Simulation summary

Calculations on In-doped polar orthorhombic ZrO2 (Pca2₁) with In on 6.25% of cation sites and charge-compensating vacancies on 1.56% of O sites ((001) film, -2% biaxial strain, Zr30In2O63 SQS cell, single domain, axis 1 = long axis, axis 3 ∥ P (fluorite reference)) with r2SCAN+rVV10 (remark: functionals disagree widely) yield a clamped-ion piezoelectric constant e33 of 0.65 C/m2 and a relaxed-ion minus clamped-ion piezoelectric constant e33 of -1.38 C/m2.
With r2SCAN+rVV10, we obtain for wurtzite GaN with La on 16.7% of the cation sites ((0001) film at -3% biaxial strain, one quasi-random Ga40La8N48 cell, single domain) a clamped-ion piezoelectric constant e33 of -1.10 C/m2, a relaxed-ion minus clamped-ion piezoelectric constant e33 of 1.59 C/m2 and a clamped-ion component C33 of the elastic tensor of 405 GPa.
With r2SCAN+rVV10, we obtain for Ba-doped polar orthorhombic HfO2 (Pca2₁) with Ba on 3.12% of cation sites and charge-compensating vacancies on 1.56% of O sites ((001) film, +3% biaxial strain, Hf31BaO63 SQS cell, single domain, axis 1 = long axis, axis 3 ∥ P (fluorite reference)) a clamped-ion piezoelectric constant e33 of 0.50 C/m2, a relaxed-ion minus clamped-ion piezoelectric constant e33 of -3.62 C/m2 and a clamped-ion component C33 of the elastic tensor of 411 GPa.
With r2SCAN+rVV10, we obtain for Si-doped wurtzite AlN with Si on 12.5% of cation sites and charge-compensating vacancies on 4.17% of cation sites (stress-free, Al40Si6N48 SQS supercell, one configuration, monodomain) a clamped-ion piezoelectric constant e33 of -0.42 C/m2, a relaxed-ion minus clamped-ion piezoelectric constant e33 of 1.92 C/m2 and a clamped-ion component C33 of the elastic tensor of 486 GPa.
With r2SCAN+rVV10, we obtain for Y–Gd co-doped polar o-phase Hf0.5Zr0.5O2 (Pca2_1) with Y on 3.12% and Gd on 3.12% of cation sites, compensated by vacancies on 1.56% of O sites (fully relaxed, one Hf15Zr15YGdO63 special quasirandom structure (SQS), single-domain, x_1 along the long axis and x_3 along P, with P referenced to fluorite) a clamped-ion piezoelectric constant e33 of 0.59 C/m2, a relaxed-ion minus clamped-ion piezoelectric constant e33 of -2.09 C/m2 and a clamped-ion component C33 of the elastic tensor of 428 GPa.
Calculations on wurtzite-type AlN with gadolinium substituted on 16.7% of the cation sites ((0001) film, -1% biaxial strain, one Al40Gd8N48 SQS, single-domain) with r2SCAN+rVV10 yield a clamped-ion piezoelectric constant e33 of -0.59 C/m2, a relaxed-ion minus clamped-ion piezoelectric constant e33 of 1.98 C/m2 and a clamped-ion component C33 of the elastic tensor of 424 GPa.
With r2SCAN+rVV10, we obtain for wurtzite AlN co-doped with Mg (8.33% of cation sites) and Ge (8.33% of cation sites) (stress-free, Al40Mg4Ge4N48 SQS supercell, one configuration, monodomain) a clamped-ion piezoelectric constant e33 of -0.43 C/m2, a relaxed-ion minus clamped-ion piezoelectric constant e33 of 1.89 C/m2 and a clamped-ion component C33 of the elastic tensor of 461 GPa.
Calculations on wurtzite-type GaN with yttrium substituted on 8.33% of the cation sites ((0001) film, -2% biaxial strain, one Ga44Y4N48 SQS, single-domain) with r2SCAN+rVV10 yield a clamped-ion piezoelectric constant e33 of -0.95 C/m2, a relaxed-ion minus clamped-ion piezoelectric constant e33 of 1.73 C/m2 and a clamped-ion component C33 of the elastic tensor of 454 GPa.